First-principles data

RPBE on r²SCAN+rVV10 geometries run on one Pb atom on an ideal, vacancy-free GaSe ML membrane (freestanding) (remark: the same calculation in r2SCAN+rVV10 missed its lab check) finished: binding energy at the global-minimum site with respect to the free atom, positive if bound = 0.37 eV